BaIn (space group I4/mmm) by r2SCAN => average Bader volume of Ba 31.7 Å³, average Bader volume of In 43.4 Å³
SrCa$_{8}$As$_{6}$ (space group R$\bar{3}$) by r2SCAN+rVV10 => elastic modulus c$_{15}$ 8.0 GPa